DFT results

HgSe3Sn2 (space group I4/mmm)
functional: r2SCAN
V/N: 26.0 Å^3/atom

CuHfSn (space group P63/mmc)
functional: r2SCAN-L
V/N: 18.3 Å^3/atom

As2O6Sr (space group P-31m), pressurized to 7.5 GPa
functional: MACE-MPA-0 (machine-learned potential)
V/N: 12.2 Å^3/atom

C8H5FN4 (space group P-1), pressurized to 3 GPa
functional: HSE06+D3(BJ)
V/N: 8.8 Å^3/atom

Cl6CsRe (space group R-3m), pressurized to 3 GPa
functional: r2SCAN
V/N: 26.8 Å^3/atom

CuFeSi (space group Cmcm), pressurized to 16 GPa
functional: r2SCAN
V/N: 10.7 Å^3/atom

SrBiFeZrO6 (space group R3)
functional: PBEsol
remark: not the ground state
V/N: 13.1 Å^3/atom

AgAuMg2S4 (space group Cmmm)
functional: PBEsol
V/N: 20.0 Å^3/atom

AsBiCdO5 (space group P-1), -1.5% (001) biaxial strain
functional: PBEsol
V/N: 14.2 Å^3/atom

In4Al3As4Sb3 (space group R3m)
functional: PET-OMAD-S (machine-learned potential)
V/N: 28.5 Å^3/atom

HfN8Si5 (space group I-4), +3% (001) biaxial strain
functional: r2SCAN
V/N: 10.6 Å^3/atom

IrSbTe (space group Pmn21)
functional: MACE-MPA-0 (machine-learned potential)
V/N: 23.5 Å^3/atom